Computed values

Rb4U5O16Cl2 in P21/c by r²SCAN shifted to the HSE06 gap + SOC -> index of refraction at 22° to the a-axis for a wavelength of 589 nm 1.90, n (λ = 589 nm, E at 48° to c) 1.91, refractive index nb at 589 nm 1.92
Cs4NaAg3F12 in I4/mmm by r²SCAN shifted to the HSE06 gap -> ordinary refractive index at 589 nm 2.74, refractive index along the c axis at 589 nm 4.99
KPaGeO5 in C2/c by r²SCAN shifted to the HSE06 gap + SOC -> index of refraction at 14° to the a-axis for a wavelength of 589 nm 1.77, refractive index nb at 589 nm 1.80, n (λ = 589 nm, E at 11° to c) 1.83
BaCu2GeSe4 in P3121 by r²SCAN+rVV10 shifted to the HSE06 gap -> ordinary refractive index at 589 nm 3.27, refractive index along the c axis at 589 nm 3.28
Cd3(CO3)(SeO3)(OH)2 in Pnma by r²SCAN+rVV10 shifted to the HSE06 gap -> a-axis refractive index at 589 nm 1.82, refractive index nb at 589 nm 1.88, refractive index along the c axis at 589 nm 1.83
Sb2TeSe2 in Pnma by r²SCAN shifted to the HSE06 gap + SOC -> a-axis refractive index at 589 nm 4.53, refractive index nb at 589 nm 2.88, refractive index along the c axis at 589 nm 4.61
NaCl3 (sodium trichloride) in Pnma by r²SCAN shifted to the HSE06 gap -> a-axis refractive index at 589 nm 2.46, refractive index nb at 589 nm 1.60, refractive index along the c axis at 589 nm 2.11
Cs4Pm3BiS8 in R-3m by r²SCAN+rVV10 shifted to the HSE06 gap -> ordinary refractive index at 589 nm 2.47, refractive index along the c axis at 589 nm 2.32